Computed values

InAl2B2As5 [R3m]
functional: MACE-MPA-0 (machine-learned potential)
wavenumber of the lowest-lying optical phonon at the Brillouin zone centre (negative if imaginary): 35.42 cm⁻¹

K2LiAs [R3m]
functional: HSE06 hybrid DFT
wavenumber of the lowest-lying optical phonon at the Brillouin zone centre (negative if imaginary): 103.6 cm⁻¹

TaNb2W3 [P4/mmm]
functional: GGA-PBEsol
wavenumber of the lowest-lying optical phonon at the Brillouin zone centre (negative if imaginary): 72.18 cm⁻¹

Pt2PdSi [Fmmm]
functional: GGA-PBEsol
wavenumber of the lowest-lying optical phonon at the Brillouin zone centre (negative if imaginary): -70.38 cm⁻¹